Calculated properties

Ba₃Y₂O₆ (I4/mmm) by r²SCAN => static relative permittivity 46.6
BaSr₃Mn₄O₁₂ (Im-3m) by r²SCAN+U, with PBEsol+U's ε∞ => static relative permittivity 183.9
Ra₄Ba₂Hf₅TiO₁₈ (Amm2) by r²SCAN => static relative permittivity 33.2
NaSrCdAlS₄ (Pc) by r²SCAN => static relative permittivity 11.0
Zn3Si2As6H4 (I-42d) by r²SCANh => static relative permittivity 9.6
sodium bismuth disulfide (R-3m) by r²SCAN => static relative permittivity 50.2
Cs2Hf2Ge3Ta2O16 (Cmm2) by r²SCANh => static relative permittivity 7.0
2H-SiC (P63mc) by r²SCANh => static relative permittivity 9.8 [observed: SiC (6H, P63mc): static permittivity = 9.7]
BiTaOF₆ (Aem2) by r²SCANh => static relative permittivity 20.9
NaLiBeF4 (I-4) by r²SCAN => static relative permittivity 5.5
LiLuO₂ (I4₁/amd) by HSE => static relative permittivity 22.5
Ca₂RhVO₆ (P2₁/c) by r²SCAN+U => static relative permittivity 61.8